{"compound": "CoNi₄Pd(112̄0) slab", "space_group": "P3m1, No. 156", "system": "3.8 Å thick film", "method": "DFT-r2SCAN", "remark": "doubtful: it includes the strain energy of another functional's geometry", "surface formation energy [J/m2]": 2.12}
{"compound": "Cl₅Cs₄Tl(110) slab", "space_group": "I4, No. 79", "system": "7.6 Å thick film", "method": "DFT-r2SCAN", "surface formation energy [J/m2]": 0.18}
{"compound": "Cl₂IRbSn(110) slab", "space_group": "P2₁/m, No. 11", "system": "9.2 Å thick film", "method": "DFT-HSE06", "surface formation energy [J/m2]": 0.06}
{"compound": "BiBrSr₄Te₂(100) slab", "space_group": "I4/mmm, No. 139", "system": "13.2 Å thick film", "method": "DFT-HSE06", "surface formation energy [J/m2]": 0.30}